amorphous InGaZnO4 of low density (5.24 g/cm³), O atom (bonded to 1 In, 1 Ga and 1 Zn; 3.14 Å from the defect) at interstitial H (charge +1; as a hydroxyl; nearest metals Ga at 2.4 Å, In at 2.6 Å, Zn at 3.2 Å, Zn at 3.4 Å and Ga at 3.8 Å) by DFT-r2SCAN (remark: such values missed their lab check; a learned potential made the glass; the structure isn't a minimum in HSE06) => quadrupole coupling C_Q of ¹⁷O 4.05 MHz, field-gradient asymmetry η 0.07
a-In-Ga-O (cation ratio In:Ga = 3:1), O atom (bonded to 4 In at 2.09 to 2.24 Å), defect-free, quenched sample 2 by DFT-r2SCAN (remark: such values missed their lab check; a learned potential made the glass) => quadrupole coupling C_Q of ¹⁷O 2.94 MHz, field-gradient asymmetry η 0.45
a-In-Ga-O (cation ratio In:Ga = 1:1), O atom (bonded to 2 In and 2 Ga; 2.72 Å from the defect) at an O vacancy (charge 0; the missing O was bonded to 1 In and 2 Ga; nearest metals Ga at 1.7 Å, Ga at 1.7 Å, In at 2.5 Å, In at 2.9 Å and Ga at 3.2 Å) by LAK on r2SCAN geometries (remark: such values missed their lab check; a learned potential made the glass) => quadrupole coupling C_Q of ¹⁷O -0.86 MHz
Ga2O3 (amorphous), O atom (bonded to 3 Ga; 2.71 Å from the defect) at interstitial H (charge -1; as H on metal; nearest metals Ga at 1.5 Å, Ga at 2.3 Å, Ga at 3.0 Å, Ga at 3.4 Å and Ga at 3.5 Å) by HSE06 on r2SCAN geometries (remark: such values missed their lab check; a learned potential made the glass; usually not the lowest form at this charge; includes a lasting rearrangement of the glass; the sign means little, as η is near 1) => quadrupole coupling C_Q of ¹⁷O -4.77 MHz